First-principles data

Task: estimate the r2SCAN+rVV10 result for V_C[0] in calcium carbodiimide (R-3m) (52-atom simulation cell).
Answer: net spin moment of the cell 2 μB and largest spin moment on one atom 0.355 μB

Task: estimate the DFT-PBEsol result for Hg_Ga in ordered Ga0.5Al0.5BN2 (P3m1) (1/4 substitution) (remark: doubtful).
Answer: net spin moment of the cell 0.004 μB and largest spin moment on one atom 0.000 μB

Q: What does DFT-PBEsol give for V_Nb[0] (4-fold site) in YScNb2O8 (P2) (24-atom simulation cell)?
A: The net spin moment of the cell is 5.001 μB and the largest spin moment on one atom is 0.867 μB.

Task: estimate the r2SCAN+D3(BJ) result for V_Sc[0] in Sc3AlIn2N6 (P31m) (36-atom simulation cell).
Answer: net spin moment of the cell 3 μB and largest spin moment on one atom 0.573 μB

Q: What does DFT-PBE give for Li_Nb[0] in LiGeNbO5 (Pnma) (32-atom simulation cell)?
A: The net spin moment of the cell is 4 μB and the largest spin moment on one atom is 1.111 μB.

Q: What does DFT-r2SCAN give for Nb_Hf in ordered Hf0.5Ti0.5O2 (Pmc21) (1/4 substitution) (remark: doubtful: the moment doesn't fit the electron count, so bands are partly filled on this k-mesh)?
A: The net spin moment of the cell is 0.783 μB and the largest spin moment on one atom is 0.160 μB.

Task: estimate the LAK result for V_N[0] (site 3 of 4) in ordered In0.75Ga0.25N (P3m1) (32-atom simulation cell) (remark: doubtful).
Answer: net spin moment of the cell 0.250 μB and largest spin moment on one atom 0.039 μB

Task: estimate the DFT (LDA) result for P substituting for S (site 1 of 2) in LiHS (Pmc21) (1 in 8).
Answer: net spin moment of the cell 1 μB and largest spin moment on one atom 0.646 μB

Q: What does DFT (LDA) give for Bi_Ge in ordered Ge0.5Si0.5O2 (P21212) (1/4 substitution) (remark: doubtful)?
A: The net spin moment of the cell is 0.005 μB and the largest spin moment on one atom is 0.001 μB.

Task: estimate the HSE03 result for In_Zn (site 3 of 4) in MgZn2S3 (R3m) (1/16 substitution) (remark: doubtful).
Answer: net spin moment of the cell 0.500 μB and largest spin moment on one atom 0.112 μB

Q: What does DFT-r2SCAN give for Cd_In in ordered Sc0.8In0.2N (I4/mmm) (1/5 substitution) (remark: doubtful)?
A: The net spin moment of the cell is 0.409 μB and the largest spin moment on one atom is 0.065 μB.

Q: What does DFT-PBEsol give for Cd_Ag in lunar caustic (R3c) (12.5% Cd substitution) (remark: doubtful: the moment doesn't fit the electron count, so bands are partly filled on this k-mesh)?
A: The net spin moment of the cell is 0.700 μB and the largest spin moment on one atom is 0.038 μB.